Within PBE, the Ti-Ni-Al compound TiNi2Al3 (P-3m1, no. 164) is found to have a lattice constant a of 2.786 Å and a lattice constant c of 12.51 Å.